ωB97M-V//r²SCAN+rVV10 run on amorphous InGaZnO4 with 6.9 OH per nm², etch step *In + *OH + HCl(g) + H2O(g) → *In-Cl + H2O(g) + H2O(g) (HCl turning OH into H2O, with H2O as the proton's relay, with its Cl going to In), 1.16 nm² cell (remark: not checked against measurements; no saddle was found; one patch of a glass that a learned potential made; the barrier from the intact adsorbed state is unknown; the surface is metastable, as it has a lower form) finished: overall barrier (largest rise from any state to a later one, desorption included) = 0.94 eV
LC-ωPBE-D3(BJ)/SMD//B3LYP-D4 run on aqueous cleavage of the Si-H bond of SiH(SiH3)2-H (a cluster model of silicon) by OH⁻ with N(CH3)4⁺, 3 further explicit waters, etchant at 1 mol/L, its parts already together, an alternative to the lowest path found, associative path (remark: this method missed its lab check) finished: Gibbs energy barrier at 25 °C (largest rise from the reactants or any minimum reached first) = 82.4 kJ/mol
CCSD(T)//ωB97X-D3(BJ) run on gas-phase dissociative electron attachment e⁻ + AlMe(SMe) → Al(SMe)⁻ + CH3 (remark: not checked against measurements) finished: thermochemical threshold energy at 0 K = 1.31 eV
r²SCAN+rVV10 on rescaled rev-vdW-DF2 geometries run on N in place of one Pt atom 2.3 Å below the Pt(111) surface, N relaxes off the site (remark: the same calculation in rev-vdW-DF2 missed its lab check on pure metals; metastable, as the impurity lies over 1 eV lower away from the site) finished: substitution energy (N taken from gaseous NH3 minus 3/2 H2, Pt returned to solid Pt) = 3.18 eV, segregation energy (from the like site 4.6 Å deep, negative if this site is favored) = -0.16 eV
RPBE on rescaled rev-vdW-DF2 geometries run on Ge_Al in IrAl(110) (top surface layer, Al/Ir-terminated) (remark: the same calculation in rev-vdW-DF2 missed its lab check on pure metals) finished: substitution energy (Ge taken from solid Ge, Al returned to solid Al) = 0.59 eV, segregation energy (from the like site 4.4 Å deep, negative if this site is favored) = -1.51 eV
DD-PBE0 on HSE06 geometries run on beta-silicon nitride [P63/m], As_N defect, charge -1, spin 1/2, on the N site with 3 Si at a mean 1.74 Å, about C1 symmetry, nucleus: N with 3 Si at 1.71 to 1.76 Å, 1.76 Å from the atom with the most spin (remark: this charge is never the stable one; the sign means little, as η is near 1) finished: quadrupole coupling eQVzz/h of ¹⁴N = 1.38 MHz
LAK run on orthorhombic Pt2Ga [Pmma], r2SCAN structure, axes b < c < a finished: ballistic conductance per area (across the (111) plane) = 0.151 ×10¹⁵ S/m²
ωB97M-V/C-PCM//B3LYP-D4 with no outer waters run on aqueous complexation reaction [Ru(H2O)6]3+ + C2H4N4 = [Ru(C2H4N4)(H2O)5]3+ + H2O, ligand, in any protonation state: 3-amino-1,2,4-triazole (remark: the same calculation in ωB97M-V/SMD missed its lab check) finished: log10 of the binding constant at 25 °C = 16.4
B2GP-PLYP-D3(BJ)//ωB97X-D3(BJ) run on gas-phase dissociative electron attachment e⁻ + Ta(NtBu)(NMe2) → Ta(NMe2)⁻ + NtBu (remark: not checked against measurements) finished: thermochemical threshold energy at 0 K = 6.20 eV
LAK on r²SCAN+rVV10 geometries run on V-doped 2H-WS2 (P63/mmc) with 2% of W sites substituted (3.7×10²⁰ cm⁻³), bulk layered crystal, periodic array of neutral dopants, at the undoped r2SCAN+rVV10 lattice, no spin-orbit coupling (remark: the same calculation in HSE06 missed its lab check) finished: computed change in the band gap (undoped host with as many holes in jellium) = 0.002 eV, optical effective mass (undoped host with as many holes in jellium) = 0.693 m_e, unscreened plasma energy (undoped host with as many holes in jellium) = 0.856 eV
scalar-relativistic r²SCAN run on isolated neutral Na–Kr atom pair, lowest electronic state found, relative to the separate atoms (remark: not checked against measurements) finished: interaction energy (1.8 Å apart) = 4.955 eV, interaction energy (2 Å apart) = 2.431 eV, interaction energy (2.2 Å apart) = 1.212 eV, interaction energy (2.4 Å apart) = 0.626 eV, interaction energy (2.6 Å apart) = 0.341 eV, interaction energy (2.8 Å apart) = 0.198 eV
scalar-relativistic CCSD(T) run on isolated neutral Li–Pb atom pair, lowest electronic state found, relative to the separate atoms (remark: not checked against measurements) finished: interaction energy (0.125 Å apart) = 10060.3 eV, interaction energy (0.15 Å apart) = 7135.5 eV, interaction energy (0.2 Å apart) = 3971.5 eV, interaction energy (0.25 Å apart) = 2464.4 eV, interaction energy (0.3 Å apart) = 1637.3 eV, interaction energy (0.35 Å apart) = 1127.8 eV
LAK on r²SCAN geometries run on amorphous In-Ga-Zn oxide (In:Ga:Zn = 1:1:2), In atom (bonded to 6 O at 2.12 to 2.27 Å), defect-free, quenched sample 5 (remark: such values missed their lab check, which had only other elements; a learned potential made the glass; the sign means little, as η is near 1) finished: quadrupole coupling C_Q of ¹¹⁵In = -198 MHz
scalar-relativistic LDA run on isolated neutral C–Rh atom pair, lowest electronic state found, relative to the separate atoms (remark: not checked against measurements) finished: interaction energy (1 Å apart) = 22.36 eV, interaction energy (1.1 Å apart) = 8.216 eV, interaction energy (1.2 Å apart) = 0.114 eV, interaction energy (1.3 Å apart) = -4.467 eV, interaction energy (1.4 Å apart) = -6.905 eV
r²SCAN+rVV10 run on amorphous Si2N2O with 1.7 NH2, 3.4 OH and 3.4 NH per nm², etch step (*NH)2(*O)Si(OH) + HF(g) + H2O(g) → (*NH)(*O)SiF(OH) + *NH2 + H2O(g) (HF breaking the Si-N back bond, with H2O as the proton's relay), at the Si that starts bonded to O at 1.62, O at 1.66, N at 1.70 and N at 1.73 Å, whose 1.73 Å bond breaks, 1.18 nm² cell (remark: not checked against measurements; its edge-sharing tetrahedra may be unusually reactive; one patch of a glass that a learned potential made; one site of one small amorphous model; the surface is metastable, as it has a lower form) finished: reaction energy (from the separated reactants to the separated products) = -1.21 eV, reaction energy (from the separated reactants to the adsorbed products, before desorption) = -1.93 eV, desorption energy of the gaseous product = 0.72 eV
r²SCAN run on an N dangling bond (backed by two Ga and one Al) near the interface of Si3N4 on the polar faces of Al0.25Ga0.75N, 1.0 Å into the Al0.25Ga0.75N from interface 2, the N face, (000-1), of Al0.25Ga0.75N against Si3N4, total charge 0, reaction: N-H + H′2 → N-H′ + HH′ (remark: one path at one site in one model; an end point may not be fully relaxed; more than one step, with one saddle converged; not checked against measurements) finished: forward barrier = 1.57 eV